Calculated properties

Task: estimate the revTPSS result for AlGaNSb in Pm.
Answer: density of states within about 0.2 eV of the Fermi energy 0.231 states/eV per atom

Task: estimate the DFT-PBE result for Nb in Fm-3m.
Answer: density of states within about 0.2 eV of the Fermi energy 1.527 states/eV per atom and average v_F 4.877 10⁵ m/s